At the r2SCAN + SOC level, holes in Ca4Sb2Te (I-42d) shows a thermopower S with 1e+18 carriers/cm³ at 900 K of 567 μV/K, a thermopower S with 1e+19 carriers/cm³ at 900 K of 372 μV/K, a thermopower S with 1e+20 carriers/cm³ at 900 K of 193 μV/K and a thermopower S with 1e+21 carriers/cm³ at 900 K of 61 μV/K.
At the r2SCAN + SOC level, electron carriers in LiHoS2 (R-3m) shows a thermopower S with 1e+18 carriers/cm³ at 900 K of -660 μV/K, a thermopower S with 1e+19 carriers/cm³ at 900 K of -462 μV/K, a thermopower S with 1e+20 carriers/cm³ at 900 K of -268 μV/K and a thermopower S with 1e+21 carriers/cm³ at 900 K of -104 μV/K.
According to r2SCAN + SOC, hole carriers in rocksalt CaSe has a thermopower S with 1e+18 carriers/cm³ at 900 K of 638 μV/K, a thermopower S with 1e+19 carriers/cm³ at 900 K of 441 μV/K, a thermopower S with 1e+20 carriers/cm³ at 900 K of 250 μV/K and a thermopower S with 1e+21 carriers/cm³ at 900 K of 105 μV/K.
According to HSE06 + SOC, electron carriers in CsSb2F7 (C2/c) has a thermopower S with 1e+18 carriers/cm³ at 900 K of -684 μV/K, a thermopower S with 1e+19 carriers/cm³ at 900 K of -486 μV/K, a thermopower S with 1e+20 carriers/cm³ at 900 K of -289 μV/K and a thermopower S with 1e+21 carriers/cm³ at 900 K of -102 μV/K.
According to HSE06 + SOC, electron carriers in ordered Sr0.5Ca0.5F2 (R-3m) has a thermopower S with 1e+18 carriers/cm³ at 900 K of -555 μV/K, a thermopower S with 1e+19 carriers/cm³ at 900 K of -358 μV/K and a thermopower S with 1e+20 carriers/cm³ at 900 K of -173 μV/K.
According to r2SCAN + SOC, electrons in SrC2-II (C2/c) has a thermopower S with 1e+18 carriers/cm³ at 900 K of -572 μV/K, a thermopower S with 1e+19 carriers/cm³ at 900 K of -374 μV/K and a thermopower S with 1e+20 carriers/cm³ at 900 K of -187 μV/K.
At the r2SCAN + SOC level, electron carriers in C6H4AgN5 (P-1) (remark: The electrons are so heavy that they may hop rather than move in bands, which the calculation assumes) shows a thermopower S with 1e+18 carriers/cm³ at 900 K of -772 μV/K, a thermopower S with 1e+19 carriers/cm³ at 900 K of -574 μV/K, a thermopower S with 1e+20 carriers/cm³ at 900 K of -375 μV/K and a thermopower S with 1e+21 carriers/cm³ at 900 K of -172 μV/K.
According to r2SCAN + SOC, holes in SrTiO3 (Imma) has a thermopower S with 1e+18 carriers/cm³ at 900 K of 852 μV/K, a thermopower S with 1e+19 carriers/cm³ at 900 K of 653 μV/K, a thermopower S with 1e+20 carriers/cm³ at 900 K of 455 μV/K and a thermopower S with 1e+21 carriers/cm³ at 900 K of 257 μV/K.
According to r2SCAN + SOC, electron carriers in YbZnSn (P63mc) (remark: The undoped crystal's own electrons and holes change the coefficient by 10 μV/K or more up to 10²¹ per cm³ at 300 K, up to 10²¹ at 600 K and up to 10²¹ at 900 K, and the second set's often at heavier doping and lower temperature too. Those values hang on the overlap, and on giving electrons and holes the same relaxation time. r2SCAN can close a real gap) has a thermopower S with 1e+18 carriers/cm³ at 900 K of -67 μV/K, a thermopower S with 1e+19 carriers/cm³ at 900 K of -67 μV/K, a thermopower S with 1e+20 carriers/cm³ at 900 K of -66 μV/K and a thermopower S with 1e+21 carriers/cm³ at 900 K of -61 μV/K.
At the HSE06 + SOC level, electrons in C6H4Ag2N4 (P21/c) shows a thermopower S with 1e+18 carriers/cm³ at 900 K of -685 μV/K, a thermopower S with 1e+19 carriers/cm³ at 900 K of -487 μV/K, a thermopower S with 1e+20 carriers/cm³ at 900 K of -289 μV/K and a thermopower S with 1e+21 carriers/cm³ at 900 K of -99 μV/K.
According to HSE06 + SOC, holes in Na2SiO2(OH)2·4H2O (P-1) (remark: The holes are so heavy that they may hop rather than move in bands, which the calculation assumes) has a thermopower S with 1e+18 carriers/cm³ at 900 K of 860 μV/K, a thermopower S with 1e+19 carriers/cm³ at 900 K of 662 μV/K, a thermopower S with 1e+20 carriers/cm³ at 900 K of 464 μV/K and a thermopower S with 1e+21 carriers/cm³ at 900 K of 266 μV/K.
At the HSE06 + SOC level, electron carriers in AgPt2Se3 (P-3m1) shows a thermopower S with 1e+18 carriers/cm³ at 900 K of -315 μV/K, a thermopower S with 1e+19 carriers/cm³ at 900 K of -360 μV/K, a thermopower S with 1e+20 carriers/cm³ at 900 K of -260 μV/K and a thermopower S with 1e+21 carriers/cm³ at 900 K of -94 μV/K.
At the HSE06 + SOC level, hole carriers in ordered BeSe0.5S0.5 (P-4m2) shows a thermopower S with 1e+18 carriers/cm³ at 900 K of 675 μV/K, a thermopower S with 1e+19 carriers/cm³ at 900 K of 478 μV/K, a thermopower S with 1e+20 carriers/cm³ at 900 K of 289 μV/K and a thermopower S with 1e+21 carriers/cm³ at 900 K of 134 μV/K.
According to HSE06 + SOC, electron carriers in CuBC4N4 (P-43m) has a thermopower S with 1e+18 carriers/cm³ at 900 K of -882 μV/K, a thermopower S with 1e+19 carriers/cm³ at 900 K of -683 μV/K, a thermopower S with 1e+20 carriers/cm³ at 900 K of -485 μV/K and a thermopower S with 1e+21 carriers/cm³ at 900 K of -287 μV/K.
According to HSE06 + SOC, hole carriers in Ca2CdP2 (Cmc21) has a thermopower S with 1e+18 carriers/cm³ at 900 K of 653 μV/K, a thermopower S with 1e+19 carriers/cm³ at 900 K of 456 μV/K, a thermopower S with 1e+20 carriers/cm³ at 900 K of 272 μV/K and a thermopower S with 1e+21 carriers/cm³ at 900 K of 128 μV/K.
According to HSE06 + SOC, holes in La2O2(CO3) (Ama2) has a thermopower S with 1e+18 carriers/cm³ at 900 K of 772 μV/K, a thermopower S with 1e+19 carriers/cm³ at 900 K of 573 μV/K, a thermopower S with 1e+20 carriers/cm³ at 900 K of 375 μV/K and a thermopower S with 1e+21 carriers/cm³ at 900 K of 178 μV/K.